Computed values

compound & symmetry & method & density [g/cm³] & energy above competing phases [meV/atom] \\
\hline
CdBrCl & R3m, rhombohedral & r²SCAN+D4 & 4.64 & 6 \\